Task: estimate the r2SCAN result for ScInS3 [No. 160] (carriers: holes, per-atom: 0.1).
Answer: SC transition temperature (r2SCAN, hole-doped, 0.1 h⁺/atom) 0.0 K, superconducting critical temperature Tc at a hole doping of 0.1 per atom (anisotropic theory, r2SCAN) 0.0 K, electron-phonon coupling strength calculated with r2SCAN at a hole concentration of 0.1 per atom 0.29 and logarithmic average frequency of the Eliashberg function α²F(ω) from r2SCAN with 0.1 doped holes per atom 12.2 meV

Task: estimate the r2SCAN result for ordered Cd0.75Zn0.25S [No. 215] (carriers: holes, per-atom: 0.1).
Answer: SC transition temperature (r2SCAN, hole-doped, 0.1 h⁺/atom) 0.0 K, superconducting critical temperature Tc at a hole doping of 0.1 per atom (anisotropic theory, r2SCAN) 0.0 K, electron-phonon coupling strength calculated with r2SCAN at a hole concentration of 0.1 per atom 0.17 and logarithmic average frequency of the Eliashberg function α²F(ω) from r2SCAN with 0.1 doped holes per atom 10.0 meV

Q: What does r2SCAN give for RhGeS [P21/c] (carriers: holes, per-atom: 0.1)?
A: The SC transition temperature (r2SCAN, hole-doped, 0.1 h⁺/atom) is 4.0 K, the superconducting critical temperature Tc at a hole doping of 0.1 per atom (anisotropic theory, r2SCAN) is 4.1 K, the electron-phonon coupling strength calculated with r2SCAN at a hole concentration of 0.1 per atom is 0.59 and the logarithmic average frequency of the Eliashberg function α²F(ω) from r2SCAN with 0.1 doped holes per atom is 17.7 meV.